Calculated properties

## EuFeCoP2 (I-4m2)
DFT (LDA) results
computed band gap: 0.00 eV

## TaSi (tantalum silicide) (I41md)
DFT-PBEsol results
volume: 16.7 Å³ per atom

## Ta-W-Co compound Ta2WCo (Fm-3m), on the lattice of Ta2WRu
AM05 results
density of states within about 0.2 eV of the Fermi level: 0.736 states/eV per atom
mean Fermi velocity: 3.431 10⁵ m/s
spin polarisation near the Fermi level: 32.31 %
largest spin moment on one atom: 0.970 μB

## Ir-Co-Al compound Ir2CoAl3 (P4/mmm)
PET-OMat-S (machine-learned potential) results
bulk modulus: 209 GPa